DFT results

PBE0 run on MgGeAs2 (I-42d) finished: computed band gap = 2.17 eV
HSE03 run on In2ScAlO4 (No. 164) finished: computed gap between filled and empty levels = 0.000 eV
PET-MAD-S 1.6+D3(BJ) (machine-learned potential) run on ScCdInO4 (R3m), (11-20) surface, 6.8 Å film finished: surface energy = 1.28 J/m²
PBEsol+D3(BJ) run on Cd2SSe (P3m1) finished: hole mass (harmonic mean over directions) = 0.203 m_e
PET-OMat-S (machine-learned potential) run on InAuNiSn (11-20) surface (No. 156), 4.1 Å slab finished: surface energy = 0.74 J/m²
rev-vdW-DF2 run on 1T-nickel ditelluride, neutral V_Ni, 27-atom supercell, Ni-rich conditions finished: defect formation energy = 1.21 eV
RPBE run on ScAlO3 (R3c), (11-20) surface, 10.1 Å film finished: computed band gap = 3.99 eV
r2SCAN+rVV10 run on copper(II) selenide (CuSe) (No. 59), 2D sheet, 4 ML finished: work function = 5.14 eV
GGA-PBE run on CeFeCoGe2 (I-4m2), (100) surface, 8.0 Å film (remark: doubtful) finished: work function = 3.79 eV
PW91 run on t-hafnium oxide (100) surface, 5.4 Å slab finished: ionization potential = 4.74 eV
PBE+D3(BJ) run on Si2CGe (100) surface (No. 31), 8.5 Å slab finished: computed smallest direct gap = 0.734 eV
r2SCAN+rVV10 run on ZrRuP (Pnma), (001) surface, 10.9 Å film finished: density of states within about 0.2 eV of the Fermi level = 0.683 states/eV per atom
LDA run on MoSeTe (No. 160), 2D sheet, 2 ML finished: cleavage energy = 0.29 J/m²
GGA-PBE run on ordered W0.5Mo0.5Si2 (100) surface (No. 12), 3.9 Å slab finished: surface energy = 2.34 J/m²
HSEsol run on LaCu2InO4 (No. 12), N_O (2-fold site), with 6.25% nitrogen and +2% equibiaxial strain parallel to (001) in the ordered crystal's frame finished: computed gap between filled and empty levels = 1.450 eV, net spin moment of the cell = 1 μB, largest spin moment on one atom = 0.439 μB
PBE+D3(BJ) run on Ti2Sn2S7Se (No. 8) finished: volume = 20.8 Å³ per atom
LDA run on Si4C3Ge (Amm2), neutral Ge interstitial, 48-atom cell, from the pure elements (remark: doubtful: it includes the strain energy of another functional's geometry) finished: defect formation energy = 4.25 eV
r2SCAN+rVV10 run on InZnSiN3 (No. 9) (remark: doubtful: it includes the strain energy of another functional's geometry) finished: energy of formation = -0.73 eV per atom
MACE-MPA-0 (machine-learned potential) run on SrPbHfTiO6 (No. 82) finished: volume = 13.2 Å³ per atom
GGA-PBEsol run on YSc4N5 (001) surface (No. 87), 4.6 Å slab finished: ionization potential = 3.21 eV
HSE06+D4 run on zinc oxide (ZnO) (No. 136), neutral V_O, 32-atom simulation cell, +3% equibiaxial strain parallel to (001) finished: computed widest gap near the Fermi level = 2.580 eV, computed gap between filled and empty levels = 2.580 eV [experiment: undoped ZnO (wurtzite, P63mc): band gap = 3.37 eV (bulk)]
GGA-PBE run on AuInTe2 (11-20) surface (No. 160), 9.3 Å slab finished: ionization potential = 5.04 eV
WC run on ordered Cd0.75Hg0.25Se (No. 215) finished: elastic Debye temperature = 157.1 K
GGA-PBE run on NbV (010) surface (No. 65), 13.9 Å slab finished: work function = 4.46 eV